[r2SCAN] CaNiRuGe2 (I-4m2): field gradient Vzz (Ca) = -1.83 ×10²¹ V/m², field gradient's asymmetry (Ca) = 0.00, quadrupole coupling size (Ca) = 1.81 MHz, highest NQR line (Ca) = 0.387 MHz, field gradient Vzz (Ni) = -0.84 ×10²¹ V/m², field gradient's asymmetry (Ni) = 0.00
[r2SCAN+rVV10] K₂LaBiTe₄ (No. 10): field gradient Vzz (La) = 2.26 ×10²¹ V/m², field gradient's asymmetry (La) = 0.34, quadrupole coupling size (La) = 11.2 MHz, highest NQR line (La) = 2.38 MHz, field gradient Vzz (Bi) = 6.15 ×10²¹ V/m², field gradient's asymmetry (Bi) = 0.67
[r2SCAN+rVV10] HgSb₂F₁₂ (No. 2): field gradient Vzz (Sb) = 4.48 ×10²¹ V/m², field gradient's asymmetry (Sb) = 0.23, quadrupole coupling size (Sb) = 58.9 MHz, highest NQR line (Sb) = 17.5 MHz
[r2SCAN] InRh3O6 (Cmmm): field gradient Vzz (In) = 17.0 ×10²¹ V/m², field gradient's asymmetry (In) = 0.24, quadrupole coupling size (In) = 317 MHz, highest NQR line (In) = 52.5 MHz
[r2SCAN+U] CaFe₂SnO₆ (No. 146): field gradient Vzz (Ca) = 3.26 ×10²¹ V/m², field gradient's asymmetry (Ca) = 0.00, quadrupole coupling size (Ca) = 3.21 MHz, highest NQR line (Ca) = 0.689 MHz, field gradient Vzz (Sn) = 3.36 ×10²¹ V/m², field gradient's asymmetry (Sn) = 0.00
[r2SCAN] YAu₂O₄ (No. 15): field gradient Vzz (Y) = -1.69 ×10²¹ V/m², field gradient's asymmetry (Y) = 0.64
[r2SCAN] La₃Ru₂In₃ (No. 12): field gradient Vzz (Ru) = 16.7 ×10²¹ V/m², field gradient's asymmetry (Ru) = 0.69, quadrupole coupling size (Ru) = 186 MHz, highest NQR line (Ru) = 51.8 MHz
[r2SCAN+U+rVV10] CsTi(C₂O₄)₂·5H₂O (No. 11): field gradient Vzz (Cs) = -9.84 ×10²¹ V/m², field gradient's asymmetry (Cs) = 0.04, quadrupole coupling size (Cs) = 0.816 MHz, highest NQR line (Cs) = 0.175 MHz, field gradient Vzz (Ti) = 8.07 ×10²¹ V/m², field gradient's asymmetry (Ti) = 0.13
[r2SCAN+rVV10] Ac₂HgO₂S₂ (No. 164): field gradient Vzz (S) = 15.5 ×10²¹ V/m², field gradient's asymmetry (S) = 0.00, quadrupole coupling size (S) = 25.9 MHz, highest NQR line (S) = 13.0 MHz
[r2SCAN] Hf₂AlGe₃ (No. 38): field gradient Vzz (Al) = -2.04 ×10²¹ V/m², field gradient's asymmetry (Al) = 0.03, quadrupole coupling size (Al) = 7.22 MHz, highest NQR line (Al) = 2.16 MHz
[r2SCAN] CsBa2Mn2H11 (I4/mmm): field gradient Vzz (Cs) = -2.60 ×10²¹ V/m², field gradient's asymmetry (Cs) = 0.00, quadrupole coupling size (Cs) = 0.215 MHz, highest NQR line (Cs) = 0.046 MHz, field gradient Vzz (Ba) = 1.77 ×10²¹ V/m², field gradient's asymmetry (Ba) = 0.00
[r2SCAN] Ti₂MnGe₂ (No. 127): field gradient Vzz (Ti) = -0.92 ×10²¹ V/m², field gradient's asymmetry (Ti) = 0.72, quadrupole coupling size (Ti) = 5.52 MHz, highest NQR line (Ti) = 1.12 MHz, field gradient Vzz (Mn) = -0.32 ×10²¹ V/m², field gradient's asymmetry (Mn) = 0.00
[r2SCAN] RaReN₃ (No. 15): field gradient Vzz (Re) = 9.28 ×10²¹ V/m², field gradient's asymmetry (Re) = 0.46, quadrupole coupling size (Re) = 435 MHz, highest NQR line (Re) = 126 MHz
[r2SCAN+rVV10] Ra₂Ca₂Bi₂S (No. 139): field gradient Vzz (Bi) = -2.62 ×10²¹ V/m², field gradient's asymmetry (Bi) = 0.00, quadrupole coupling size (Bi) = 26.7 MHz, highest NQR line (Bi) = 4.46 MHz, field gradient Vzz (S) = 1.16 ×10²¹ V/m², field gradient's asymmetry (S) = 0.00
[r2SCAN] TcRu (No. 187): field gradient Vzz (Tc) = -1.24 ×10²¹ V/m², field gradient's asymmetry (Tc) = 0.00, quadrupole coupling size (Tc) = 3.87 MHz, highest NQR line (Tc) = 0.645 MHz, field gradient Vzz (Ru) = -2.36 ×10²¹ V/m², field gradient's asymmetry (Ru) = 0.00
[r2SCAN] Li2PdP4O12 (P-1): field gradient Vzz (Li) = 0.08 ×10²¹ V/m², field gradient's asymmetry (Li) = 0.41, quadrupole coupling size (Li) = 0.077 MHz, highest NQR line (Li) = 0.040 MHz
[r2SCAN] Ti₂Cr (No. 139): field gradient Vzz (Ti) = 0.93 ×10²¹ V/m², field gradient's asymmetry (Ti) = 0.55, quadrupole coupling size (Ti) = 5.53 MHz, highest NQR line (Ti) = 1.15 MHz, field gradient Vzz (Cr) = 0.36 ×10²¹ V/m², field gradient's asymmetry (Cr) = 0.08
[r2SCAN] BaAu₂Ge₂ (No. 139): field gradient Vzz (Ba) = -1.22 ×10²¹ V/m², field gradient's asymmetry (Ba) = 0.00, quadrupole coupling size (Ba) = 6.96 MHz, highest NQR line (Ba) = 3.48 MHz, field gradient Vzz (Ge) = 5.35 ×10²¹ V/m², field gradient's asymmetry (Ge) = 0.00
[r2SCAN] CsC6 (P63/mmc): field gradient Vzz (Cs) = -19.7 ×10²¹ V/m², field gradient's asymmetry (Cs) = 0.00, quadrupole coupling size (Cs) = 1.63 MHz, highest NQR line (Cs) = 0.350 MHz, field gradient Vzz (C) = 1.40 ×10²¹ V/m², field gradient's asymmetry (C) = 0.00
[r2SCAN+U] Ba3Mo2O8 (C2): field gradient Vzz (Mo) = 6.46 ×10²¹ V/m², field gradient's asymmetry (Mo) = 0.44, quadrupole coupling size (Mo) = 3.44 MHz, highest NQR line (Mo) = 0.996 MHz
[r2SCAN] LiTaF6 (Fm-3m): field gradient Vzz (Li) = 0.00 ×10²¹ V/m², field gradient Vzz (Ta) = 0.00 ×10²¹ V/m², field gradient Vzz (F) = 5.24 ×10²¹ V/m², field gradient's asymmetry (F) = 0.00
[r2SCAN] Ti₂MnPd₉ (No. 123): field gradient Vzz (Ti) = -0.07 ×10²¹ V/m², field gradient's asymmetry (Ti) = 0.00, quadrupole coupling size (Ti) = 0.445 MHz, highest NQR line (Ti) = 0.095 MHz, field gradient Vzz (Mn) = 0.72 ×10²¹ V/m², field gradient's asymmetry (Mn) = 0.00
[r2SCAN] Ni₃Zn₃Ge (No. 166): field gradient Vzz (Ni) = 2.76 ×10²¹ V/m², field gradient's asymmetry (Ni) = 0.54, quadrupole coupling size (Ni) = 10.8 MHz, highest NQR line (Ni) = 5.66 MHz, field gradient Vzz (Zn) = 6.68 ×10²¹ V/m², field gradient's asymmetry (Zn) = 0.45
[r2SCAN] Ag7VF12 (R-3): field gradient Vzz (V) = 1.76 ×10²¹ V/m², field gradient's asymmetry (V) = 0.00, quadrupole coupling size (V) = 2.21 MHz, highest NQR line (V) = 0.473 MHz